{"formula": "Lu2S3", "sg": "R-3m", "case": "+2% biaxial strain in the (0001) plane", "xc": "MS1", "mean electron effective mass [m_e]": 0.64}
{"formula": "CuSnGeO5", "sg": "C2/c", "xc": "r2SCAN meta-GGA", "remark": "doubtful", "mean electron effective mass [m_e]": 1.52}
{"formula": "CdAlNO", "sg": "Pmc2_1", "xc": "r2SCAN meta-GGA", "mean electron effective mass [m_e]": 0.24}
{"formula": "ScTaO4", "sg": "P2_1", "case": "+1.5% shear strain between [100] and [010]", "xc": "DFT-LDA", "remark": "doubtful: the cell may not be fully relaxed", "mean electron effective mass [m_e]": 2.00}
{"formula": "BeAs2", "sg": "C2/c", "case": "at 12 GPa", "xc": "TM", "remark": "doubtful", "mean electron effective mass [m_e]": 0.36}
{"formula": "Y2TeO6", "sg": "I-42m", "xc": "HSE06 hybrid DFT", "mean electron effective mass [m_e]": 0.65}
{"formula": "BeZnGe2N4", "sg": "Ama2", "xc": "r2SCAN meta-GGA", "mean electron effective mass [m_e]": 0.23}
{"formula": "Sr3HfMn2O9", "sg": "P-3m1", "xc": "rSCAN", "remark": "doubtful", "mean electron effective mass [m_e]": 0.58}